Computed values

Crystal, Space group, Method, Volume [Å^3/atom]
tetragonal TaO₂F, "P4/mmm, tetragonal", DFT-PBEsol, 15.2